Relaxed structures from a DFT study of AlH(CH3)2 adsorbed on Al/Ni-terminated NiAl(110) precovered with 3.0 Me-amd per nm²

They can include metastable forms and reference structures, such as a clean host or a free molecule. Learned potentials proposed many of the starting structures, and made any amorphous part.

A slab (Al57C22H52N10Ni56), relaxed in rev-vdW-DF2 with the first 56 atoms held:
197
Lattice="14.112 0 0 -4.704 11.6418 0 0 0 30" pbc="T T F"
Ni 0 0 6
Ni 7.056 0 6
Al 4.704 0.832 6
Al 11.76 0.832 6
Ni 2.352 1.663 6
Ni 9.408 1.663 6
Al 0 2.495 6
Al 7.056 2.495 6
Ni 4.704 3.326 6
Ni 11.76 3.326 6
Al 2.352 4.158 6
Al 9.408 4.158 6
Ni 0 4.989 6
Ni 7.056 4.989 6
Al -2.352 5.821 6
Al 4.704 5.821 6
Ni 2.352 6.652 6
Ni 9.408 6.652 6
Al 0 7.484 6
Al 7.056 7.484 6
Ni -2.352 8.316 6
Ni 4.704 8.316 6
Al 2.352 9.147 6
Al 9.408 9.147 6
Ni 0 9.979 6
Ni 7.056 9.979 6
Al -2.352 10.81 6
Al 4.704 10.81 6
Ni 3.528 0 8.037
Ni 10.584 0 8.037
Al 1.176 0.832 8.037
Al 8.232 0.832 8.037
Ni 5.88 1.663 8.037
Ni 12.936 1.663 8.037
Al 3.528 2.495 8.037
Al 10.584 2.495 8.037
Ni 1.176 3.326 8.037
Ni 8.232 3.326 8.037
Al -1.176 4.158 8.037
Al 5.88 4.158 8.037
Ni 3.528 4.989 8.037
Ni 10.584 4.989 8.037
Al 1.176 5.821 8.037
Al 8.232 5.821 8.037
Ni -1.176 6.652 8.037
Ni 5.88 6.652 8.037
Al 3.528 7.484 8.037
Al 10.584 7.484 8.037
Ni 1.176 8.316 8.037
Ni 8.232 8.316 8.037
Al -1.176 9.147 8.037
Al 5.88 9.147 8.037
Ni -3.528 9.979 8.037
Ni 3.528 9.979 8.037
Al 1.176 10.81 8.037
Al 8.232 10.81 8.037
Al 4.709 0.831 10.043
Al 11.777 0.844 10.003
Ni 2.336 1.638 10.039
Ni 9.44 1.677 10.006
Al 0.003 2.49 10.048
Al 7.058 2.49 9.999
Ni 4.725 3.339 10.024
Al 2.351 4.153 10.003
Al 9.413 4.167 10.047
Ni -0.03 4.967 10.034
Al 11.741 5.814 10.015
Ni 9.378 6.658 10.048
Al 7.059 7.501 10.03
Ni -2.354 8.292 9.991
Al 9.412 9.149 10.022
Ni 7.083 10.009 10.008
Al -2.358 10.798 10.027
Ni 7.05 5 10.133
Al 4.695 5.821 10.058
Ni 2.356 6.684 10.108
Al 0.006 7.487 10.083
Ni 4.671 8.324 10.103
Ni 0.034 9.974 10.116
Al 4.698 10.8 10.069
Ni 2.336 11.591 10.109
Ni 9.411 11.626 10.141
Ni 11.762 3.339 10.154
Al 2.349 9.14 10.204
Ni 10.679 0.078 11.9
Ni 12.922 1.633 11.899
Ni 5.916 1.708 11.912
Ni 1.21 3.294 11.916
Ni 8.206 3.334 11.883
Ni 3.501 4.947 11.924
Ni 10.574 5.03 11.935
Ni -1.247 6.549 11.931
Ni 5.889 6.685 11.901
Ni 8.277 8.345 11.927
Ni -3.553 9.96 11.92
Ni -1.208 11.631 11.907
Al 8.262 0.889 12.026
Al 3.551 2.483 12.093
Al 1.153 5.749 12.055
Al 10.591 7.485 12.145
Al -1.278 9.13 12.1
Al 5.997 9.176 12.085
Ni 3.683 9.982 12.141
Ni 1.021 8.299 12.164
Al 3.522 7.451 12.322
Al 1.168 10.846 12.32
Al 1.169 0.816 12.423
Al 10.564 2.531 12.387
Al -1.173 4.101 12.432
Al 5.871 4.175 12.449
Al 8.211 5.827 12.379
Al 8.251 10.821 12.518
N 0.74 8.44 14.131
N 4.033 9.856 14.1
H 5.849 1.138 14.342
N 10.649 2.9 14.326
N 7.883 5.845 14.349
H -0.539 6.788 14.327
N 3.728 7.577 14.25
N 1.057 10.721 14.253
H 5.279 11.545 14.287
N 1.07 0.617 14.393
H 3.094 1.09 14.394
H 8.572 2.673 14.391
N -1.253 3.613 14.362
H 0.81 3.944 14.417
N 6.148 4.292 14.436
H 3.566 5.509 14.368
H 8.96 7.629 14.39
H 8.259 0.217 14.498
N 8.498 11.027 14.484
H 4.527 2.994 14.626
H 1.169 6.436 14.648
H 6.88 9.727 14.702
C 4.349 11.129 14.722
C 0.38 7.195 14.789
C 3.99 8.752 14.842
C 0.891 9.538 14.864
C 5.773 0.294 15.045
C 11.765 3.201 15.006
C 3.74 6.362 15.046
H -1.85 8.925 15.024
C 0.078 0.055 15.092
C 2.266 1.03 15.12
C 9.416 2.774 15.095
C -0.019 3.784 15.126
C 7.047 5.064 15.051
C 8.68 6.809 15.074
H -3.555 9.299 15.193
C 5.254 3.502 15.276
C 7.529 10.35 15.337
H 9.639 6.324 15.418
H 4.712 6.202 15.535
H 4.853 0.424 15.64
H 2.171 2.023 15.6
H 6.634 0.362 15.738
H 0.229 2.888 15.713
H 9.231 3.671 15.707
H 9.415 1.898 15.768
H 5.79 2.728 15.85
H -0.079 4.653 15.805
H 2.948 6.344 15.819
C -2.673 8.946 15.753
H 4.467 11.086 15.816
H 2.562 0.289 15.88
H 8.165 7.247 15.941
H 0.185 7.293 15.868
H 6.882 11.05 15.894
H 4.684 4.12 15.991
H 8.018 9.681 16.068
H -2.118 5.924 16.294
C 4.296 8.776 16.327
C 0.872 9.499 16.379
C 11.74 3.049 16.51
H 5.386 8.818 16.493
H -2.44 9.717 16.508
C 0.058 0.164 16.601
C 7.117 5.065 16.564
Al 11.136 7.226 16.639
H 11.42 2.03 16.78
H 3.922 7.877 16.827
H 1.314 8.576 16.769
H -0.157 9.575 16.767
H 3.851 9.64 16.832
H 1.439 10.341 16.793
H 11.01 3.743 16.949
H 8.11 5.347 16.93
H 13.156 0.396 16.952
H 0.731 0.948 16.965
H 12.706 3.252 16.976
H 6.877 4.076 16.972
H 6.391 5.778 16.995
H -4.348 10.856 17.075
C 10.092 7.196 18.315
H 9.225 7.877 18.294
H 9.724 6.192 18.583
H 10.728 7.528 19.155

A slab (Al57C22H52N10Ni56), relaxed in rev-vdW-DF2 with the first 56 atoms held:
197
Lattice="14.112 0 0 -4.704 11.6418 0 0 0 30" pbc="T T F"
Ni 0 0 6
Ni 7.056 0 6
Al 4.704 0.832 6
Al 11.76 0.832 6
Ni 2.352 1.663 6
Ni 9.408 1.663 6
Al 0 2.495 6
Al 7.056 2.495 6
Ni 4.704 3.326 6
Ni 11.76 3.326 6
Al 2.352 4.158 6
Al 9.408 4.158 6
Ni 0 4.989 6
Ni 7.056 4.989 6
Al -2.352 5.821 6
Al 4.704 5.821 6
Ni 2.352 6.652 6
Ni 9.408 6.652 6
Al 0 7.484 6
Al 7.056 7.484 6
Ni -2.352 8.316 6
Ni 4.704 8.316 6
Al 2.352 9.147 6
Al 9.408 9.147 6
Ni 0 9.979 6
Ni 7.056 9.979 6
Al -2.352 10.81 6
Al 4.704 10.81 6
Ni 3.528 0 8.037
Ni 10.584 0 8.037
Al 1.176 0.832 8.037
Al 8.232 0.832 8.037
Ni 5.88 1.663 8.037
Ni 12.936 1.663 8.037
Al 3.528 2.495 8.037
Al 10.584 2.495 8.037
Ni 1.176 3.326 8.037
Ni 8.232 3.326 8.037
Al -1.176 4.158 8.037
Al 5.88 4.158 8.037
Ni 3.528 4.989 8.037
Ni 10.584 4.989 8.037
Al 1.176 5.821 8.037
Al 8.232 5.821 8.037
Ni -1.176 6.652 8.037
Ni 5.88 6.652 8.037
Al 3.528 7.484 8.037
Al 10.584 7.484 8.037
Ni 1.176 8.316 8.037
Ni 8.232 8.316 8.037
Al -1.176 9.147 8.037
Al 5.88 9.147 8.037
Ni -3.528 9.979 8.037
Ni 3.528 9.979 8.037
Al 1.176 10.81 8.037
Al 8.232 10.81 8.037
Al 4.672 0.818 10.002
Al 11.75 0.836 10.02
Ni 2.349 1.667 9.997
Ni 4.718 3.32 10.049
Al 2.367 4.156 10.04
Al 4.694 5.817 10.027
Ni 2.337 6.629 10.034
Al 0.005 7.488 10.019
Ni -2.33 8.334 10.005
Ni 4.728 8.331 10.031
Al 2.357 9.145 10.003
Al 9.423 9.158 10.004
Al -2.356 10.813 10.046
Al 4.695 10.819 10.006
Ni 2.311 11.624 10.018
Ni 9.386 11.637 10.022
Ni 9.418 1.714 10.076
Al 0 2.505 10.065
Al 7.057 2.501 10.061
Ni 7.062 4.992 10.146
Al 11.754 5.8 10.088
Ni 9.414 6.625 10.067
Al 7.063 7.486 10.053
Ni 7.063 9.984 10.128
Ni 11.76 3.336 10.197
Al 9.421 4.165 10.201
Ni 0.009 4.995 10.174
Ni -0.005 9.98 10.15
Ni 3.525 0.023 11.927
Ni 5.796 1.546 11.888
Ni 12.9 1.585 11.921
Ni 1.266 3.324 11.928
Ni -1.136 6.742 11.915
Ni 5.837 6.665 11.912
Ni 1.197 8.335 11.878
Ni 8.29 8.36 11.888
Ni -3.562 10.006 11.928
Ni 3.524 9.957 11.885
Ni 5.861 11.635 11.88
Al 8.209 0.772 12.041
Ni 3.526 4.995 11.97
Al 1.173 0.83 12.116
Ni 8.08 3.291 12.072
Al 3.531 7.482 12.083
Al 10.624 7.552 12.053
Al 3.521 2.481 12.191
Al 5.799 4.169 12.228
Ni 10.74 4.989 12.194
Al 8.269 5.879 12.244
Al 10.549 2.448 12.342
Al 1.208 5.883 12.348
Al -1.045 4.138 12.358
Al -1.167 9.192 12.441
Al 5.879 9.151 12.383
Al 1.192 10.768 12.434
Al 8.195 10.793 12.503
N 6.932 3.735 13.944
H 6.212 1.758 13.99
H 13.016 2.011 14.198
N -0.33 3.958 14.232
N 10.862 4.859 14.165
N 7.883 5.831 14.184
N 10.334 2.613 14.271
N 0.916 5.904 14.298
H -1.836 6.392 14.342
H 8.571 7.797 14.342
H 10.144 0.545 14.402
H 1.624 7.859 14.374
H 3.974 8.59 14.422
N 5.919 9.344 14.362
N -1.04 9.572 14.398
N 1.086 10.521 14.401
H -3.094 9.208 14.459
N 7.912 10.549 14.477
H 3.06 11.195 14.515
C 6.426 2.578 14.696
C 7.258 4.806 14.726
H -4.356 11.504 14.683
H 10.652 6.858 14.847
C -0.589 2.692 14.905
C 10.518 3.795 14.882
C 0.38 4.862 14.925
C 11.374 6.028 14.865
C 8.114 7.027 14.987
C 10.137 1.418 15.077
C 1.459 7.017 15.068
C 4.849 8.668 15.086
C 6.879 9.945 15.076
C 0.013 10.066 15.056
H 0.348 2.2 15.213
H 5.481 2.793 15.23
C -2.264 9.37 15.166
C 2.246 10.904 15.197
C 8.955 11.113 15.327
H 7.18 2.217 15.415
H 7.174 7.438 15.374
H 5.127 7.636 15.378
H 2.429 6.771 15.539
H 9.174 1.409 15.621
H 10.949 1.278 15.817
H 12.874 2.805 15.792
H 8.791 6.827 15.836
H 0.756 7.362 15.845
H -2.206 8.492 15.836
H 2.622 10.068 15.809
H -2.515 10.256 15.769
H 6.737 0.109 15.872
H 11.655 5.827 15.914
H 13.292 0.301 15.956
H 4.53 9.207 15.989
H 9.409 10.354 15.985
C 6.787 4.839 16.159
H 5.682 4.86 16.172
C 10.306 3.888 16.38
C 0.62 4.639 16.4
H 1.315 3.791 16.528
C 6.764 9.937 16.588
C -0.002 10.137 16.568
H 9.542 3.167 16.699
H 7.095 3.94 16.708
H 9.974 4.889 16.677
H 7.154 5.714 16.701
H -0.308 4.377 16.929
H 1.062 5.515 16.883
H 5.911 10.558 16.906
H -0.184 11.174 16.9
H 11.222 3.654 16.95
H 6.576 8.921 16.966
H -0.773 9.5 17.01
H 0.968 9.834 16.984
H 7.657 10.323 17.084
H 3.68 6.206 17.692
H 2.976 7.591 18.524
C 3.704 6.772 18.641
H 4.708 7.215 18.716
H 1.055 4.329 19.832
Al 3.26 5.576 20.134
H 0.708 5.979 20.352
C 1.388 5.13 20.517
H 4.434 4.894 20.981
H 1.231 4.757 21.539
